Calculated properties

| crystal | case | theory | remark | result |
|---|---|---|---|---|
| amorphous HfO2 with a surface OH density of 6.7 nm⁻² | reaction O-H* + Si2Cl6 → O-Si(SiCl3)Cl2* + HCl (first ligand exchange; SiCl3 = trichlorosilyl), 1.19 nm² supercell | HSE06-D3(BJ)//r²SCAN+rVV10 | not checked against measurements; one patch of a glass that a learned potential made; other bonds change too | reaction energy (from the separated reactants to the separated products) -1.17 eV; reaction energy (from the separated reactants to the adsorbed products, before desorption) -1.35 eV; desorption energy of the gaseous product 0.18 eV |
| reaction Ru(EtCp)(dmpd)* + H* → Ru(dmpd)* + EtCpH* on Ru(10-11) | EtCpH: 1-ethylcyclopentadiene, dmpd: 2,4-dimethylpentadienyl | RPBE//rev-vdW-DF2 | this method puts whole depositions too far uphill | reaction energy (each species adsorbed separately) -1.86 eV |
| the reaction Al(C2H5)3F* → Al(C2H5)3* + F* on Al/Ru-terminated RuAl(110) | - | r²SCAN+rVV10//rev-vdW-DF2 | this method puts whole depositions too far uphill; a bond is so stretched that an adsorbate may be little more than its pieces; the slab's lower magnetic state isn't used | reaction energy (each species adsorbed separately) 0.36 eV |
| 4H-SiC(000-1), with one H on each top C atom | etch step (*Si)3CH + F(g) → (*Si)3C• + HF(g) (F• taking H), 0.98 nm² cell | r²SCAN+rVV10 | not checked against measurements; on the hexagonally stacked one of this polytype's two terraces | reaction energy (from the separated reactants to the separated products) -1.61 eV; reaction energy (from the separated reactants to the adsorbed products, before desorption) -2.07 eV; desorption energy of the gaseous product 0.45 eV |
| Zn(C2H5)2F(a) + WOF3(a) → WO(C2H5)F3(a) + Zn(C2H5)F(a) on a W(110) surface | - | r²SCAN+rVV10//rev-vdW-DF2 | this method puts whole depositions too far uphill; an adsorbate has partly split | reaction energy (each species adsorbed separately) 0.13 eV |
| amorphous Si2N2O with 1.7 NH2, 3.4 OH and 3.4 NH per nm² | etch step (*O)SiF3 + HCl(g) → *OH + SiClF3(g) (HCl breaking the last Si-O back bond; once the site has reacted with 2 HF; the site also has a dative bond to *NH2), at the Si that starts bonded to F at 1.64, F at 1.64, F at 1.67, N at 1.75 and O at 1.77 Å, whose 1.77 Å bond breaks, 1.18 nm² cell | RPBE//r²SCAN+rVV10 | not checked against measurements; one patch of a glass that a learned potential made; one site of one small amorphous model; the reference surface relaxed to a lower form; the surface is metastable, as it has a lower form | reaction energy (from the separated reactants to the separated products, at the best site found) -0.83 eV |
| CH3CH2OH* → CH3CHOH* + H* on Rh(111) at a MeCp precoverage of 1.9 nm⁻² | surface cell area 1.57 nm² | optB88-vdW//rev-vdW-DF2 | not checked against measurements | reaction energy (each species adsorbed separately) 0.00 eV |
| bare (111)-oriented bixbyite In2O3 surface | etch step COF2(g) → COF (on 1 In and 1 O) + F (on 2 In), with the surface's In-O parted (COF2 breaking its C-F bond), 1.78 nm² surface cell | rev-vdW-DF2//r²SCAN+rVV10 | not checked against measurements | reaction energy (from the separated reactants to the product) -2.04 eV |
| clean AlN(0001)-2×2 with Al adatoms | reaction AlCl3(g) → AlCl2* + Cl* (dissociative adsorption; AlCl2 goes to the Al adatom and Cl to the Al rest atom) at an adatom and the nearest rest atom (bare Al and bare Al), 1.00 nm² cell | HSE06-D3(BJ)//r²SCAN+rVV10 | not checked against measurements; one fragment hasn't reached its own site; other bonds change too | reaction energy (from the separated reactants to the product) -3.76 eV |
| CNH2* → CNH* + H* over the clean Al-terminated D023-ZrAl3(110) surface | - | optB88-vdW//rev-vdW-DF2 | not checked against measurements | reaction energy (each species adsorbed separately) -0.01 eV |
| the reaction CuI* → Cu* + I* on Al-terminated θ-CuAl2(001) precovered with 21.9 Cu per nm² | 1.46 nm² cell | r²SCAN+rVV10//rev-vdW-DF2 | this method puts whole depositions too far uphill; the surface itself rearranges; the layer rearranges into a lower form than its reference; an adsorbed state may be short-lived; it may split as it lands; the layer has a lower arrangement that the search missed; the layer is metastable; the products may have a lower form, or attract | reaction energy (each species adsorbed separately) 0.58 eV |
| the reaction SiH4* → SiH3* + H* on Co/Si-terminated CoSi(100) precovered with 3.2 Me-amd per nm² | 1.56 nm² cell, Me-amd: N,N'-dimethylacetamidinate | optB88-vdW//rev-vdW-DF2 | not checked against measurements; it may split as it lands; the layer rearranges into a lower form than its reference; the layer has a lower arrangement that the search missed | reaction energy (each species adsorbed separately) -0.33 eV |
| reaction Ni(CH3C(O)CHC(CH2)O)(acac)* → Ni(acac)* + CH3C(O)CHC(CH2)O* on Al-terminated NiAl(100) | acac: acetylacetonate | rev-vdW-DF2 | this method puts whole depositions too far uphill | reaction energy (each species adsorbed separately) -1.13 eV |
| elementary step MoF2(ads) + H(ads) → MoF(ads) + HF(ads) on the Si-terminated (110) surface of Mo5Si3 | - | rev-vdW-DF2 | this method puts whole depositions too far uphill | reaction energy (each species adsorbed separately) 1.03 eV |
| reaction Ir(cod)(Cp)* → Ir(cyclo[CCHCHCHCH])(cod)* + H* on Ir(211) | cod: 1,5-cyclooctadiene | rev-vdW-DF2 | this method puts whole depositions too far uphill; an adsorbate's ring lies on the surface, and has nearly left its metal | reaction energy (each species adsorbed separately) -1.48 eV |
| clean (110) facet of GaAs | etch step (*As)2(*AsH)GaCl → the surface without it + GaCl(g) (GaCl leaving; once the site has reacted with 1 HCl), 1.35 nm² surface cell | r²SCAN+rVV10 | not checked against measurements; it's only for a move to another site | reaction energy (to the adsorbed products, before desorption) 1.72 eV |
| amorphous SrTiO3 | reaction Sr-O + NH3 → Sr-NH2 + H-O of one molecule with one Sr-O bond, at one 2.41 Å bond picked for a low transition state, with the attacked Sr bonded to 7 O, and the leaving O to 2 Ti and 1 Sr at angles of 106° and 159° to the bond | PBE0-D3(BJ) on r²SCAN+rVV10 geometries | the same calculation in r2SCAN+rVV10 missed its lab check on reaction energies; a learned potential made the glass; other bonds change too; the search is unsure in glasses with a metal; the attacked bond doesn't fully break | reaction energy (from the free gas and the empty glass, negative if favourable) 0.12 eV |
| elementary step SiH3N(C(CH3)(NCH3))(CH3)* → SiH3* + Me-amd* on CoSi2(110) with mixed Co/Si termination | Me-amd: N,N'-dimethylacetamidinate | RPBE//rev-vdW-DF2 | not checked against measurements | reaction energy (each species adsorbed separately) -1.79 eV |
| reaction [CH3][N]1[SiH]2[N]([CH3])[C]12[CH3]* → cyclo[C(CH3)N(CH3)SiHN(CH3)]* on Ni/Si-terminated NiSi(010) (axes b < a < c) | - | RPBE//rev-vdW-DF2 | not checked against measurements; a pose with a barely broken bond is lower | reaction energy (each species adsorbed separately) 0.01 eV |
| fluorosilicate glass (SiOF) with 7 atomic percent fluorine (model composition Si36F8O68) | reaction Si-F + H2S → Si-SH + HF of one molecule with one Si-F bond, minimum from a search over such bonds | r²SCAN+rVV10 | this method missed its lab check on reaction energies; the glass is a bond-switching model | reaction energy (from the free gas and the empty glass, with the by-product removed to the gas, negative if favourable) 0.79 eV |
| glassy Ga2O3 | reaction Ga-O + H2S → Ga-SH + H-O of one molecule with one Ga-O bond, for one representative 1.85 Å Ga–O bond, attacked Ga coordinated by 5 O, leaving O by 2 Ga, Ga–O–Ga angle 126° | PBE0-D3(BJ) on r²SCAN+rVV10 geometries | the same calculation in r2SCAN+rVV10 missed its lab check on reaction energies; a learned potential made the glass; other bonds change too; the search is unsure in glasses with a metal; the attacked bond doesn't fully break | reaction energy (from the free gas and the empty glass, negative if favourable) 0.56 eV |
| the reaction Hf(MeCp)(NH)* → Hf(NH)* + (MeCp)* on Hf/N-terminated HfN(100) | - | rev-vdW-DF2 | this method puts whole depositions too far uphill | reaction energy (each species adsorbed separately) 1.09 eV |
| Si0.5Ge0.5(100) 2×1 with a single Cl bonded to each dimer atom | etch step (*Ge)SiCl3 + Cl(g) → *Ge• + SiCl4(g) (Cl• breaking the last Si-Ge back bond, from the Si side; once the site has reacted with 2 Cl2), at a site where one Si atom starts bonded to Cl at 2.07, Cl at 2.07, Cl at 2.09, Cl at 2.68, Ge at 2.55 Å, 1.22 nm² cell | r²SCAN+rVV10 | not checked against measurements; includes the strain of a crowded layer; one random arrangement of the alloy; other bonds change too; without the halogen atom's spin-orbit coupling | reaction energy (from the separated reactants to the separated products) -4.36 eV; reaction energy (from the separated reactants to the adsorbed products, before desorption) -4.68 eV |
| reaction MoH2(cyclo[CCHCHCHCH])(Cp)* → MoH2(Cp)* + cyclo[CCHCHCHCH]* on Si-terminated hexagonal MoSi2(10-11) | - | RPBE//rev-vdW-DF2 | this method puts whole depositions too far uphill | reaction energy (each species adsorbed separately) -0.76 eV |